Calculated properties

With DFT-PBEsol, we obtain for AuAg(10-10) surface (#166) (5.9 Å film) a density of states within about 0.2 eV of the Fermi level of 0.396 states/eV per atom.
Calculations on Nb2CO (#187) with DFT (LDA) yield a density of states within about 0.2 eV of the Fermi level of 0.132 states/eV per atom.
Calculations on SrPd2As2(100) surface (#139) (6.5 Å film) with DFT-PBEsol yield a density of states within about 0.2 eV of the Fermi level of 0.459 states/eV per atom.
With DFT-PBE, we obtain for Au(111) surface (#225) (11.8 Å film) a density of states within about 0.2 eV of the Fermi level of 0.312 states/eV per atom.
With DFT-PBEsol, we obtain for MnNiAlSi (F-43m) a density of states within about 0.2 eV of the Fermi level of 0.566 states/eV per atom, a mean Fermi velocity of 2.655 10⁵ m/s, a spin polarisation near the Fermi level of 37.13 % and a largest spin moment on one atom of 0.225 μB.
With PW91, we obtain for SiAl2(10-10) surface (#164) (12.3 Å film) a density of states within about 0.2 eV of the Fermi level of 0.472 states/eV per atom.
With DFT-PBEsol, we obtain for NiCu2Al3(10-10) surface (#164) (7.1 Å film) a density of states within about 0.2 eV of the Fermi level of 0.361 states/eV per atom.
Calculations on a nanosheet of YCl (#166) (3 layers) with r2SCAN+rVV10 yield a density of states within about 0.2 eV of the Fermi level of 1.797 states/eV per atom.
Calculations on the (010) surface of CoAl6 (Immm) (5.6 Å film) with DFT-PBE yield a density of states within about 0.2 eV of the Fermi level of 0.541 states/eV per atom.
Calculations on ordered Hf0.5Zr0.5Si (#11) with WC yield a density of states within about 0.2 eV of the Fermi level of 0.253 states/eV per atom.
Calculations on a thin film exposing the (0001) face of Mo3Sn (about 9 Å thick, with Cd for the outermost Sn) with DFT-PBEsol yield a density of states within about 0.2 eV of the Fermi level of 0.892 states/eV per atom.
With DFT-PBE, we obtain for L11 PtPd(11-20) surface (#166) (6.9 Å film) a density of states within about 0.2 eV of the Fermi level of 1.768 states/eV per atom.
Calculations on TiMoNH(11-20) surface (#160) (7.4 Å film) with DFT (LDA) yield a density of states within about 0.2 eV of the Fermi level of 0.602 states/eV per atom.
With WC, we obtain for orthorhombic Ag3Sn(100) surface (9.8 Å film) a density of states within about 0.2 eV of the Fermi level of 0.258 states/eV per atom.
Calculations on the (100) surface of Fe2AlB2 (Cmmm) (5.8 Å film) with DFT (LDA) yield a density of states within about 0.2 eV of the Fermi level of 0.824 states/eV per atom, a spin polarisation near the Fermi level of -32.37 % and a largest spin moment on one atom of 1.675 μB.
Calculations on a nanosheet of CuSnO2 (#99) (3 layers) with DFT-PBEsol (remark: doubtful) yield a density of states within about 0.2 eV of the Fermi level of 0.363 states/eV per atom.